r2SCAN meta-GGA run on orthorhombic Zn3N4Se in Pmn21 finished: shear modulus = 81.4 GPa, Young's modulus = 209 GPa
HSE06 hybrid DFT run on rhombohedral Y6MoO12 in R-3 finished: calculated least direct gap = 3.69 eV
r2SCAN+rVV10 run on K2Hg3Ge2Se8 in Aea2 finished: calculated band gap = 1.16 eV
r2SCAN meta-GGA run on tetragonal KLaSe4 in P4/nbm finished: volume = 29.1 Å³/atom
r2SCAN meta-GGA run on rhombohedral La6IrO12 in R-3 finished: density = 6.64 g/cm³, energy above competing phases = -12 meV/atom, cohesive energy = 6.54 eV/atom
r2SCAN meta-GGA run on γ2-Cr5Al8 finished: density = 4.08 g/cm³, energy above competing phases = 164 meV/atom, cohesive energy = 3.60 eV/atom, states at Fermi level = 0.28 per eV per atom [lab value: density 4.261 g/cm³ (X-ray)]
HSEsol run on monoclinic CaMg7Cd16Se16S8 in Pm finished: calculated band gap with spin-orbit coupling = 2.28 eV, density = 4.64 g/cm³, energy above competing phases = 57 meV/atom
r2SCAN+rVV10 run on MoSi2-type Au2Al (110) in I4/mmm finished: surface energy = 1.06 J/m2
HSE06 hybrid DFT run on tetragonal Mg7NiO8 in P4/mmm finished: density = 4.01 g/cm³, energy above competing phases = 1 meV/atom
HSE06+D3 run on tetragonal BaCdAsF in P4/nmm finished: magnetic moment = 0.00 μB/atom
r2SCAN meta-GGA run on trigonal Ca24Ru5MoO36 in P-3 (remark: the magnetic order is undecided) finished: magnetic moment = 0.00 μB/atom
HSE06 hybrid DFT run on trigonal SrZn2As2 in P-3m1 finished: calculated least direct gap = 1.15 eV, calculated band gap with spin-orbit coupling = 1.04 eV
r2SCAN+rVV10 run on orthorhombic BiCoO3 in Pnma finished: formation energy = -1.28 eV/atom
r2SCAN+rVV10 run on InGe2Te3 in Immm, neutral Te vacancy, Te-rich finished: formation energy = 1.37 eV
DFT (PBEsol) run on cubic Sr3Au4Al4 in I-43m finished: magnetic moment = 0.00 μB/atom
r2SCAN meta-GGA run on Sc3Zr2N5 in C2/m, (010) surface finished: surface energy = 1.51 J/m2